Calculated properties

| Compound | Space group | Functional | Zero-frequency electronic refractive index | High-frequency dielectric constant | n at 589 nm | Long-wavelength Δn | Birefringence at 589 nm | Abbe value |
|---|---|---|---|---|---|---|---|---|
| rubidium potassium cerium iodide (RbK2CeI6) | R3 | r²SCAN+U shifted to the HSE06 gap | 1.66 | 2.74 | 1.68 | 0.000 | 0.000 | 36 |
| C15H12Br2O3 | P-1 | r²SCAN+rVV10 shifted to the HSE06 gap | 1.84 | 3.38 | 1.91 | 0.419 | 0.500 | 15 |